With r2SCAN+D4, we obtain for neutral arsenic on the silver site (As_Ag) in CaAgAsO4 in Cmcm, No. 63 (28-atom cell, from the pure elements) (remark: doubtful: it includes the strain energy of another functional's geometry) a formation enthalpy of 2.28 eV.
Calculations on RuIr2Co9 in P-6m2, No. 187 with PBEsol yield a lattice parameter a of 2.573 Å and a unit-cell parameter c of 24.07 Å.
With HSE06, we obtain for the (100) face of SrO3 in Aea2, No. 41 (14.7 Å film) a calculated E_g of 4.35 eV.
Calculations on CaYIn6 in P4/mmm, No. 123 with r²SCAN yield a lattice parameter a of 4.653 Å and a unit-cell parameter c of 9.267 Å.
Calculations on the (010) surface of Ba2MgAl2As4 in C2/m (8.1 Å film) with LDA yield an EA of 3.49 eV.
With r²SCAN, we obtain for a neutral gallium vacancy defect (Vac_Ga) (13-fold site) in LaRh2NiGa4 in R-3m, No. 166 (32-atom cell) an average nearest-neighbor outward relaxation at the defect site of -0.033 Å and a largest host-atom relaxation distance of 0.106 Å.
Calculations on MoCuAl2 in P4/mmm, No. 123 with r²SCAN yield a near-Fermi-level density of states (DOS, window half-width ≈ 0.4 eV) of 0.368 states/eV per atom, an electron spin polarization in an energy window around E_F of 26.70 % and a maximum site-projected spin moment of 0.595 μ_B.
Calculations on the (001) face of V8AlGe2 in C2/m, No. 12 (16.8 Å film) with HSE06 (remark: doubtful: it includes the strain energy of another functional's geometry) yield a surface energy γ of 2.68 J m⁻².
Calculations on Ba2Ta5Nb3O12 in Fmmm with r²SCAN yield a mean Ta–neighbor distance (4 nearest neighbors) of 2.094 Å.
With HSE06, we obtain for a neutral scandium vacancy defect (Vac_Sc) (13-fold site) in Sc3Co2Ga in P4/mmm, No. 123 (24-atom cell) a near-Fermi-level density of states (DOS, window half-width ≈ 0.4 eV) of 0.337 states/eV per atom, an electron spin polarization in an energy window around E_F of 30.02 % and a maximum site-projected spin moment of 1.487 μ_B.
Calculations on Cr4AgZnTe4Se4 in Imm2, No. 44 with PET-OMat-S (machine-learned potential) yield a K_0 of 58 GPa.
Calculations on the (100) face of BaMnN3 in Cmcm, No. 63 (6.2 Å film) with HSE06 (remark: doubtful: the cells may differ in a second way, such as a distortion that only some of them made, so their differences needn't come from the stated change) yield a near-Fermi-level density of states (DOS, window half-width ≈ 0.2 eV) of 0.098 states/eV per atom, an electron spin polarization in an energy window around E_F of 55.13 % and a maximum site-projected spin moment of 2.125 μ_B.